{"formula": "YAgTeS", "sg": "P21", "case": "(001) surface plane", "xc": "r²SCAN", "non-dissociative H2 adsorption energy with the r2SCAN functional [eV]": -0.18}
{"formula": "YNiO3", "sg": "Pnma", "case": "(121) surface", "xc": "r²SCAN", "non-dissociative H2 adsorption energy with the r2SCAN functional [eV]": -0.15}
{"formula": "BaCa2Au4", "sg": "P-1", "case": "(1-10) surface plane", "xc": "r²SCAN", "non-dissociative H2 adsorption energy with the r2SCAN functional [eV]": -0.08}
{"formula": "ZnAl2GeN4", "sg": "Pmn21", "case": "(010) surface", "xc": "r²SCAN", "non-dissociative H2 adsorption energy with the r2SCAN functional [eV]": -0.13}
{"formula": "melilite-type Ba2MgGe2O7", "case": "(001) surface plane", "xc": "r²SCAN", "non-dissociative H2 adsorption energy with the r2SCAN functional [eV]": -0.12}
{"formula": "ZrB12 (zirconium dodecaboride)", "sg": "Fm-3m", "case": "(110) surface plane", "xc": "r²SCAN", "non-dissociative H2 adsorption energy with the r2SCAN functional [eV]": -0.47}
{"formula": "Sc6Se5S", "sg": "C2/m", "case": "(131) surface plane", "xc": "r²SCAN", "non-dissociative H2 adsorption energy with the r2SCAN functional [eV]": -0.16}
{"formula": "In2W3O12 (indium tungstate)", "sg": "Pbcn", "case": "(100) surface plane", "xc": "r²SCAN", "non-dissociative H2 adsorption energy with the r2SCAN functional [eV]": -0.17}
{"formula": "BaMg2In2", "sg": "I4/mmm", "case": "(103) surface plane", "xc": "r²SCAN", "non-dissociative H2 adsorption energy with the r2SCAN functional [eV]": -0.07}
{"formula": "YAgTe2", "sg": "P-421m", "case": "(100) surface plane", "xc": "r²SCAN", "non-dissociative H2 adsorption energy with the r2SCAN functional [eV]": -0.19}
{"formula": "In15SnO24", "sg": "R-3", "case": "(0001) surface plane", "xc": "r²SCAN", "non-dissociative H2 adsorption energy with the r2SCAN functional [eV]": -0.06}
{"formula": "NdSe2 (neodymium diselenide)", "sg": "P21/c", "case": "(100) surface plane", "xc": "r²SCAN", "non-dissociative H2 adsorption energy with the r2SCAN functional [eV]": -0.12}
{"formula": "CaFeO3 (calcium ferrate(IV))", "sg": "Pnma", "case": "(010) surface plane", "xc": "r²SCAN", "non-dissociative H2 adsorption energy with the r2SCAN functional [eV]": -0.09}
{"formula": "ScInS3", "sg": "I41/amd", "case": "(110) surface plane", "xc": "r²SCAN", "non-dissociative H2 adsorption energy with the r2SCAN functional [eV]": -0.19}
{"formula": "ZnGa2SiAs4", "sg": "I-42m", "case": "(102) surface plane", "xc": "r²SCAN", "non-dissociative H2 adsorption energy with the r2SCAN functional [eV]": -0.05}
{"formula": "CeGeSi", "sg": "I41md", "case": "(105) surface plane", "xc": "r²SCAN", "non-dissociative H2 adsorption energy with the r2SCAN functional [eV]": -0.45}